Q: What does r²SCAN give for an O atom (bonded to 2 In and 1 Ga; 2.84 Å from the defect) at interstitial H (charge -1; as H on metal; nearest metals In at 1.9 Å, In at 2.0 Å, In at 3.6 Å, In at 3.7 Å and In at 3.7 Å) in amorphous InGaZnO4 of low density (5.53 g/cm³) (remark: such values missed their lab check; a learned potential made the glass; usually not the lowest form at this charge)?
A: The quadrupole coupling C_Q of ¹⁷O is 4.89 MHz and the field-gradient asymmetry η is 0.28.